Calculated properties

formula; symmetry; functional; remark; result
FeNi₈Ge₂; Immm; r²SCAN; -; "nearest neighbours (Ni–Ge) 2.37 Å; nearest neighbours (Fe–Ni) 2.44 Å"
C12H18N2O3S; P-1; r²SCAN; -; r2SCAN gap without the coupling 4.21 eV
NH₄CH₂NS₂; Pca2₁; r2SCAN+rVV10; -; "hole mass (along c) 1.7 m_e; hole mass (along b) 2.8 m_e; hole mass (along a) 10 m_e"
Ba₂Pd₂Bi₃; Cmcm; r2SCAN+rVV10; -; "plasma frequency 2.23 eV; rms Fermi velocity 3.85 ×10⁵ m/s; resistivity times mean free path 41.5 ×10⁻¹⁶ Ω m²; lowest plasma frequency 1.59 eV; highest plasma frequency 2.74 eV; resistivity times mean free path along best axis 28.1 ×10⁻¹⁶ Ω m²"
LaScCu2Ga2; P-3m1; r²SCAN; metallic, and in good metals electrons carry most of the heat; "bulk over shear modulus 1.68; longitudinal sound speed 4.95 km/s; transverse sound speed 2.85 km/s; mean sound speed 3.16 km/s; Debye temperature 351 K; minimum lattice thermal conductivity 0.82 W/(m K)"
Au₆AlBi; P4/mmm; r²SCAN; -; resistivity times mean free path along worst axis 17.4 ×10⁻¹⁶ Ω m²
Fr₂KSmF₆; Fm-3m; r2SCAN shifted to the HSE06 gap; -; "onset of direct absorption at 10 per μm 9.16 eV; direct absorption at 589 nm 0.00 per μm; efficiency of an ideal solar cell 0.5 μm thick by direct absorption 0.0 %"
KMg3AlSi3O10(OH)2; P1; r²SCAN; -; "hole mass (at 14° from the normal to the bc plane) 4.0 m_e; hole mass (at 14° from b) 4.2 m_e"
Sc₅ZrRu₄; P4/mmm; r²SCAN; -; site moments (Zr) 0.41 μB
Hf₃Ir₂In₃; P-62m; r²SCAN; -; "mean Bader basin volume (Hf) 14.1 Å³; mean Bader basin volume (Ir) 23.9 Å³; mean Bader basin volume (In) 22.5 Å³"
LaIrCuAl5; Imm2; r²SCAN; -; "reflectance (450 nm) 57 %; reflectance (550 nm) 59 %; reflectance (633 nm) 57 %; reflectance (650 nm) 57 %"
BaSrCdSbP; Cmc2₁; r2SCAN+rVV10; -; energy of formation -1.1 eV/atom